Simulation summary

- FO2Ta (space group Ima2, #46), molybdenum on the tantalum site (Mo_Ta), 1 of 8 replaced: DD-r2SCANH calculated energy separation between the highest filled and lowest empty states 2.361 eV, maximum local spin moment 0.806 μB